DFT results

Formula & System & Theory & Shortest N(adsorbate)-Ru(surface) bond length [Å] \\
\hline
1,2,4-triazole adsorbed on bare Ru(0001) & adsorbed as the whole molecule, 0.99 per square nanometre & vdW-DF2 & 2.23 \\